Calculated properties

## Co-substituted Σ5 (310)[001] STGB (Al site) of CsCl-type RuAl, 1.18 solute atoms per nm²
DFT (LDA) results
cobalt solute magnetic moment: 1.18 μ_B